DFT results

Formula & Symmetry & Method & Remark & Highest-frequency Γ mode without LO–TO splitting [cm-1] \\
\hline
Mn₂HfTeO₈ & Cmmm & PBEsol & without LO-TO splitting & 748 \\